[r2SCAN meta-GGA] CaRuVO6 in P-31c: ΔE_f = -2.2 eV per atom
[r2SCAN+rVV10] rhombohedral CsTeCl6 in R-3m: ΔE_f = -1.1 eV per atom
[r2SCAN meta-GGA] tetragonal Sc5NiZn4 in P4/mmm: ΔE_f = -0.4 eV per atom
[r2SCAN+rVV10] monoclinic NaTlS3 in Cm: ΔE_f = -0.5 eV per atom
[r2SCAN+rVV10] monoclinic Li4HI5 in Cm: ΔE_f = -1.1 eV per atom
[r2SCAN meta-GGA] pyrochlore bismuth pyrotitanate: ΔE_f = -2.4 eV per atom
[r2SCAN meta-GGA] orthorhombic Ca3La2Si4 in Pnma: ΔE_f = -0.7 eV per atom
[r2SCAN meta-GGA] tetragonal Ca2LaMg in P4mm: ΔE_f = 0.0 eV per atom